Formula	Symmetry	Case	Functional	Remark	Result
TaVCSe2	P3m1	isolated sheet, 2L	HSE06+D3(BJ)	-	theoretical bandgap energy 0.00 eV
AsO2	-	isolated sheet	HSE06	-	E_vac − E_VBM 9.91 eV
ZrNbW2N4	P-6m2	-	PBEsol	without LO-TO splitting	highest-frequency Γ mode without LO–TO splitting 690 cm⁻¹
Ti2NbCr3N6	P3m1	-	PBEsol+DMFT	-	largest long-lived d-shell local moment in the paramagnetic state 2.696 Bohr magnetons; max. instantaneous d moment 2.962 Bohr magnetons
YSc2N3	P4/nmm	-	MS-PBEl	-	theoretical minimum direct energy gap 0.318 eV
PtGe2	-	(110) thin film, roughly 11 angstroms thick	r2SCAN	-	E_vac − EF 4.78 eV
InScLaMg	F-43m	-	v2-sregTM	-	density of states within about 0.4 eV of the Fermi energy 0.764 states/eV per atom
enargite-type Cu3SbS4	-	In dopant on a Cu site (InCu) (site 2 of 2), substituted fraction x = 1/12	SOGGA	doubtful: it includes the strain energy of another functional's geometry	substitution energy E_sub -0.22 eV
In5Ga3Se8	Pm	-	HSE06+D3(BJ)	-	theoretical widest band gap in the vicinity of the Fermi level 1.191 eV; theoretical electronic gap between occupied and empty levels 1.191 eV; Voigt–Reuss–Hill shear modulus 19.96 GPa; Young's modulus E in the Hill approximation 50.10 GPa; Poisson's ratio from the Hill-averaged bulk and shear moduli 0.255
GaTi2N	R3m	(11-20) slab, slab thickness = 7.4 Å	HSE06	doubtful: it includes the strain energy of another functional's geometry	E_surf 2.28 J/m2
NiPt2	I4/mmm	(001) slab, slab thickness = 5.5 Å	PBEsol	-	E_surf 2.03 J/m2
Hf5Te4	I4/m	Br dopant on a Te site (BrTe), substituted fraction x = 1/12	r2SCAN	-	substitution energy E_sub 0.77 eV
Cr23C6	Fm-3m	S dopant on a C site (SC), substituted fraction x = 1/6	r2SCAN	-	substitution energy E_sub 0.46 eV
Cu3Sr2O5	Cmmm	Ca dopant on a Sr site (CaSr), substituted fraction x = 1/8	HSE06	doubtful: it includes the strain energy of another functional's geometry	substitution energy E_sub -0.07 eV
CrB-type YGe	Cmcm	(110) slab, slab thickness = 7.9 Å	HSE12s+SOC	-	density of states within about 0.2 eV of the Fermi energy 0.741 states/eV per atom
MoLa2LiO6	P21/c	N dopant on an O site (NO) (site 2 of 3), substituted fraction x = 1/24	PBEsol	-	total spin moment per cell 3 Bohr magnetons; largest atomic spin magnetic moment 0.493 Bohr magnetons
Bi2Sb4STe8	P1	As dopant on a Bi site (AsBi) (next to 2 S and 4 Te), substituted fraction x = 1/4	revM06	-	theoretical widest band gap in the vicinity of the Fermi level 1.893 eV; theoretical electronic gap between occupied and empty levels 1.893 eV
Pd12Y3La	P4/mmm	neutral La on the Y site (LaY) (site 1 of 2), 32-atom supercell, referenced to the pure elements	r2SCAN+SOC	doubtful: it includes the strain energy of another functional's geometry	formation energy E_f 0.27 eV
CdVI4	C2/m	isolated sheet, 2L	LDA	-	largest atomic spin magnetic moment 2.772 Bohr magnetons
Y6AsP4Bi	C2/m	-	r2SCAN	-	heat of formation -1.71 eV per atom
Rh5Pd3Mo	Imm2	-	optB88-vdW	-	density of states within about 0.4 eV of the Fermi energy 1.034 states/eV per atom
Ti2Rh6B	Fm-3m	neutral Ti vacancy, 36-atom cell, from the pure elements	r2SCAN	doubtful	formation energy E_f 4.62 eV
GaMn3	P21/m	-	PBEsol	doubtful	unit-cell parameter a 5.033 Å; b-axis lattice constant 4.143 Å; c-axis lattice parameter 5.036 Å
SnLa	Cmcm	(001) slab, slab thickness = 11.0 Å	r2SCAN	-	average nearest-neighbour interatomic distance 3.134 Å; height difference between the highest and lowest nuclei in the film 9.094 Å; minimum nearest-neighbour distance 2.912 Å
Co2Sc	P63/mmc	(10-10) slab, slab thickness = 4.1 Å	PBEsol	-	E_surf 2.15 J/m2
GaTlO2	Ima2	-	HSE06	-	heat of formation -1.43 eV per atom
PdNi2P	Cmcm	-	MACE-MPA-0 (machine-learned potential)	-	average volume per atom 12.2 Å^3/atom
ZnEu	P4/mmm	-	PBEsol	-	density of states within about 0.4 eV of the Fermi energy 2.667 states/eV per atom; largest atomic spin magnetic moment 6.797 Bohr magnetons
MoSrF6	Fm-3m	neutral vacant Mo site (VMo), 32-atom supercell, referenced to the pure elements	TM	doubtful: it includes the strain energy of another functional's geometry	formation energy E_f 13.69 eV
Cu2NbZr3	P4/mmm	neutral vacant Nb site (VNb), 24-atom supercell	r2SCAN	-	density of states within about 0.4 eV of the Fermi energy 1.115 states/eV per atom
Na3BrI2	Immm	(100) slab, slab thickness = 11.0 Å	r2SCAN	-	theoretical minimum direct energy gap 3.979 eV
SrAg3Ga2	P-1	neutral C interstitial, 24-atom cell	SOGGA	-	density of states within about 0.4 eV of the Fermi energy 0.420 states/eV per atom